Simulation summary

1. Pb5ZnSe2Te4 in #156: r²SCAN+SOC formation energy from the elements -0.34 eV/atom